First-principles data

formula & symmetry & system & functional & remark & result \\
\hline
baddeleyite-type hafnium oxide & - & pair made of C replacing O and Mg replacing Hf, charge 0, spin 1, on the O site with 3 Hf at a mean 2.08 Å, about C1 symmetry, nucleus: C with 1 O at 1.33 Å, 3 Hf at 2.34 to 2.74 Å and 1 Mg at 2.36 Å, part of the defect and with the most spin & DD-PBE0 on HSE06 geometries & the ground state is unsure & isotropic HFCC for ¹³C 50.5 MHz; b(¹³C) (where A∥ = a + 2b) -31.5 MHz; net unpaired spin inside the atomic Voronoi polyhedron 1.229 electrons \\
ZnTe (space group F-43m) doped with Li to 1.1×10²¹ cm⁻³ (6.25% substitution of Zn) & - & periodic impurity array (q = 0), undoped r2SCAN+rVV10 latt. params., w/o SOC & LAK on r2SCAN geometries & not checked against measurements & band velocity at the Fermi surface normalized to the undoped band's (corrected for the dopant array's band folding) 0.95; spectral weight of the unfolded band at the Fermi surface 94 %; Li character of the band at the Fermi surface 0.8 %; projected weight of the undoped band on the atom to be replaced, at the Fermi surface 1.2 % \\
gaseous SnMe3(NiPr2) & - & name: (diisopropylamido)trimethyltin & binary-encounter-Bethe (BEB) theory on Hartree-Fock orbitals with an ωB97M-V threshold & not checked against measurements & electron-impact TICS at 8 eV 0.178 Å²; electron-impact TICS at 10 eV 0.642 Å²; electron-impact TICS at 12 eV 1.45 Å²; electron-impact TICS at 15 eV 3.78 Å²; electron-impact TICS at 20 eV 10.8 Å²; electron-impact TICS at 30 eV 20.9 Å² \\
reaction Ir(CH2CHCHCH2)(Cp)* → Ir(CH2CHCHCH2)* + (Cp)* on Ir(211) precovered with 7.7 O per nm² & - & periodic surface cell of 1.82 square nanometres & rev-vdW-DF2 & the barrier may be too high, as the path starts above the reactants' lowest state; DFT didn't follow the whole path & Ir-C separation at the saddle point for the dissociating bond 2.16 Å; ν$_{imag}$ of the transition state (magnitude, slab frozen) 122 cm-1; net charge on the adsorbate at the saddle point (Bader partitioning) 0.21 e; ΔZPE‡ (forward) -0.09 eV \\
atomistic model 3 of SiO$_{2}$ on the (001) surface of silicon & - & Si atom (bonded to 2 O at 1.62 to 1.65 Å and 2 Si at 2.31 to 2.32 Å; bonded to the added O; 2.5 Å into the Si from the interface) at a regular Si-Si bond with added O (charge 0; 1.5 Å into the Si from the interface) in a stack & HSE06 ΔSCF & atoms' shifts narrowly missed their lab check; one small model of the interface; the frozen core made Si's shifts 12% too large in test molecules & change in the same atom's Si 2p binding energy on introducing the defect 0.95 eV \\
Cl-terminated Si(111) (one Cl per top-layer Si atom) & - & O atom (bonded to 2 Si of the surface; one of 2 alike) of reacted RuO4 (split into ClO2Ru (with Cl from the slab, on Si) and 2 × O (on Si)), coverage 0.87 × 10¹⁴ cm⁻² & r2SCAN on r2SCAN+rVV10 geometries & other products may be lower & ground-state Bader charge of O -1.61 e; Bader charge of O with the core hole (hole charge included) -0.95 e; core-hole-induced increase in the adsorbate's Bader electron count (overestimates CT) 0.32; highest minus lowest initial-state O 1s core-level shift (CLS) among like atoms 0.20 eV \\
F-43m GaP host with tellurium incorporated at 1.56% of the phosphorus lattice positions (3.9×10²⁰ cm⁻³) & - & non-SOC calculation, ordered array of neutral impurities, host at its undoped r2SCAN lattice constants & LAK on r2SCAN geometries & the same calculation in HSE06 missed its lab check; the sampled k-points may miss some valleys & Fermi energy measured from the top of the valence band 2.363 eV; electron optical effective mass 0.400 m0; bare plasma frequency ω$_{p}$ 1.15 eV \\
wurtzite gallium nitride & #186 & pair made of Mn replacing Ga and the Ga vacancy, charge -2, spin 3/2, about Cs symmetry, nucleus: N with 1 Mn at 1.72 Å and 2 Ga at 1.94 Å, 1.72 Å from the atom with the most spin & HSE06 & may be spin-contaminated & p-orbital spin population in the atom's PAW sphere -0.274 electrons \\
wurtzite-phase Zn$_{0.67}$Mg$_{0.33}$O (0001) layer between two grounded B-terminated TiB$_{2}$ (0001) contacts & - & 8 cation planes thick, ordered alloy with zigzag chains of the rarer cation, AlB$_{2}$-type TiB$_{2}$ strained to fit the film, abrupt single-domain model, planes numbered from the interface P points away from & r2SCAN+rVV10 & not checked against measurements; the electrode is strained by up to 7.3%; an electrode reconstructed & cation–anion polar displacement along the film normal in cation plane 1 0.61 Å; cation–anion polar displacement along the film normal in cation plane 2 0.66 Å; cation–anion polar displacement along the film normal in cation plane 3 0.66 Å; cation–anion polar displacement along the film normal in cation plane 4 0.66 Å; cation–anion polar displacement along the film normal in cation plane 5 0.66 Å; cation–anion polar displacement along the film normal in cation plane 6 0.66 Å \\
F on O's site in amorphous In-Ga-Zn oxide (In:Ga:Zn = 2:1:1) & - & at an O site originally bonded to Zn at 1.94 Å, In at 2.12 Å, In at 2.14 Å, In at 2.19 Å & HISS & a learned potential made the glass; not checked against measurements; one site in one model & Fermi level, counted upwards from the conduction band minimum, at which the ion takes two electrons and parts into a neutral O vacancy and a distant ion (charge +1) 0.35 eV \\
In$_{2}$S$_{3}$ monolayer (α-In$_{2}$Se$_{3}$ prototype) & - & at +4% biaxial strain, in a form with sixfold metals and the middle anion off-centre, on the polar form's lattice & r2SCAN+rVV10 & not checked against measurements & relative energy with respect to the polar structure 83.38 meV per 5-atom cell \\
interfacial N dangling bond backed by three Ga, with F added, in HfO$_{2}$/GaN(0001) & - & 1.2 Å inside GaN from interface 2, HfO$_{2}$/GaN on the (000$\bar{1}$) N face & r2SCAN & one site in one model; shallow levels aren't counted; a lower structure may be missing; the passivant doesn't stay bonded at the defect; the defect moves or rebonds away from this site; its depth differs with its charge & q(E$_{F}$ = E$_{VBM}$), GaN -1 e; favored charge state under n-type-limit conditions, E$_{F}$ = E$_{C}$ of GaN -2 e \\